DFT results

Task: estimate the HSE06 result for Ag substituting for Ir (AgIr) in MgNbIrNi [F-43m, #216] (sublattice concentration 1/8).
Answer: substitution energy 2.11 eV

Q: What does r²SCAN give for Zn substituting for Ga (ZnGa) in ordered In0.5Ga0.25Al0.25Sb [P-4m2, #115] (sublattice concentration 1/4)?
A: The substitution energy is 0.51 eV.

Task: estimate the r²SCAN+rVV10 result for Mg substituting for Mn (MgMn) in Ba3Mn2WO9 [P-3m1, #164] (sublattice concentration 1/4).
Answer: substitution energy -1.58 eV

Task: estimate the optB88-vdW result for N substituting for C (next to 6 Nb) in TiNbCAs [P-3m1] (1 in 8) (remark: doubtful: it includes the strain energy of another functional's geometry).
Answer: substitution energy -0.88 eV

Q: What does MS1 give for S substituting for Te (STe) (6-fold site) in K2Te3 [Pnma, #62] (sublattice concentration 1/24) (remark: doubtful: it includes the strain energy of another functional's geometry)?
A: The substitution energy is 0.23 eV.

Q: What does HSE06 give for Mg substituting for In (site 3 of 4) in In4SiS4 [Cc] (1 in 16) (remark: doubtful: it includes the strain energy of another functional's geometry)?
A: The substitution energy is -0.68 eV.

Q: What does PET-MAD-S 1.6 (machine-learned potential) give for W substituting for Ta (WTa) (site 4 of 5) in Ta7Mo [Pmmm, #47] (sublattice concentration 1/28)?
A: The substitution energy is 0.00 eV.

Q: What does r²SCAN give for Ti substituting for Si (TiSi) in Ni2SiO4 [Fd-3m, #227] (sublattice concentration 1/4)?
A: The substitution energy is -0.97 eV.

Q: What does r²SCAN give for Ge substituting for In (GeIn) in BaInSnH [P3m1, #156] (sublattice concentration 1/9) (remark: doubtful)?
A: The substitution energy is 0.80 eV.

Task: estimate the MACE-MPA-0 (machine-learned potential) result for Ge substituting for Sb (GeSb) in CaZnSbH [R-3m, #166] (sublattice concentration 1/8).
Answer: substitution energy 0.69 eV

Q: What does GGA-PBEsol give for Si substituting for As in Cu3AsS4 [I-42m] (1 in 4)?
A: The substitution energy is -1.98 eV.

Task: estimate the HSE06 result for Zr substituting for Pa (ZrPa) in fluorite PaO2 (sublattice concentration 1/8).
Answer: substitution energy 0.81 eV

Q: What does r²SCAN give for Sb substituting for Ge (site 2 of 2) in Pd2Ge [P31m] (1 in 9)?
A: The substitution energy is 0.18 eV.

Q: What does r²SCAN give for Pd substituting for Ni (PdNi) in Y2NiAl4Si2 [C2/m, #12] (sublattice concentration 1/4)?
A: The substitution energy is -0.26 eV.

Q: What does r²SCAN+rVV10 give for Pb substituting for Ga (PbGa) in Hf4FeGa [P4/mcc, #124] (sublattice concentration 1/4) (remark: doubtful: it includes the strain energy of another functional's geometry)?
A: The substitution energy is 1.00 eV.

Task: estimate the r²SCAN+D3(BJ)-ATM+SOC result for N substituting for P (NP) in Ga4Al2PAs5 [R3, #146] (sublattice concentration 1/4) (remark: doubtful: it includes the strain energy of another functional's geometry).
Answer: substitution energy 1.20 eV

Q: What does HSE06 give for Cr substituting for Ge (CrGe) in WGe2 [I4/mmm, #139] (sublattice concentration 1/18)?
A: The substitution energy is 1.07 eV.

Task: estimate the HSE06 result for Pd substituting for Ir (PdIr) in MgIrCuAl [F-43m, #216] (sublattice concentration 1/8) (remark: doubtful: it includes the strain energy of another functional's geometry).
Answer: substitution energy -0.26 eV

Task: estimate the r²SCAN result for Bi substituting for As in BaPtAs2O8 [C2/m] (1 in 6) (remark: doubtful: two programs disagree under PBEsol).
Answer: substitution energy 3.20 eV

Task: estimate the LDA result for As substituting for S (AsS) in Na2CoS2 [Ibam, #72] (sublattice concentration 1/12) (remark: doubtful: it includes the strain energy of another functional's geometry).
Answer: substitution energy 1.38 eV

Q: What does r²SCAN+D3(BJ) give for As substituting for Se (As_{Se}) in Mo3VS6Se2 [Imm2, #44] (sublattice concentration 1/4)?
A: The substitution energy is 1.65 eV.

Task: estimate the r²SCAN result for S substituting for C (S_{C}) in V2AlC MAX phase (sublattice concentration 1/8).
Answer: substitution energy 1.60 eV

Task: estimate the GGA-PBEsol result for Co substituting for Rh (CoRh) in Ir3Rh2 [I4/mmm, #139] (sublattice concentration 1/10).
Answer: substitution energy 0.25 eV

Task: estimate the HSE06 result for Sb substituting for Te (SbTe) (10-fold site) in La2STe2 [Cmc2_1, #36] (sublattice concentration 1/12).
Answer: substitution energy 2.10 eV

Task: estimate the rev-vdW-DF2 result for Y substituting for Mg in akimotoite (MgSiO3) [R-3] (1 in 8) (remark: doubtful: it includes the strain energy of another functional's geometry).
Answer: substitution energy 3.20 eV

Task: estimate the PET-OMat-S (machine-learned potential) result for Mo substituting for Ta in TaCr2 [Fd-3m] (1 in 8).
Answer: substitution energy 0.80 eV

Q: What does HSE06 give for Au substituting for Rh in Zr4RhCu3 [R-3m] (1 in 4)?
A: The substitution energy is 1.25 eV.

Task: estimate the r²SCAN+D3(BJ) result for Cl substituting for Se (site 1 of 4) in TaSe2 [P-6m2] (1 in 24).
Answer: substitution energy -0.86 eV

Q: What does r²SCAN give for P substituting for O (PO) in Cu6InO8 [I4/mmm, #139] (sublattice concentration 1/16)?
A: The substitution energy is 3.34 eV.

Q: What does HSE06 give for Zn substituting for Pt (ZnPt) in Cu3Au-type Pt3Sn (sublattice concentration 1/24) (remark: doubtful)?
A: The substitution energy is -0.09 eV.

Task: estimate the r²SCAN result for Si substituting for N (SiN) (site 2 of 2) in Mg3HfTi2N6 [C2/m, #12] (sublattice concentration 1/18) (remark: doubtful).
Answer: substitution energy 7.56 eV

Q: What does r²SCAN give for W substituting for Ge (WGe) in Zr3GeO8 [I-42m, #121] (sublattice concentration 1/4)?
A: The substitution energy is 1.10 eV.